Calculated properties

According to DFT-HSE06, the As_Se defect (site 1 of 3) in PdSe6Cl2 [P21/c, no. 14] (sublattice concentration 1/24) has a computed maximum bandgap in the neighbourhood of the Fermi energy of 1.356 eV, a computed energy of the lowest unoccupied state relative to the highest occupied state of 1.356 eV, a total spin moment ms of the cell of 1 Bohr magnetons and a largest local spin magnetic moment μ_spin of 0.398 Bohr magnetons.

According to DFT-PBEsol, ordered ZnS0.5Te0.5 [I-42d, no. 122] has a volume of 23.2 A^3/atom.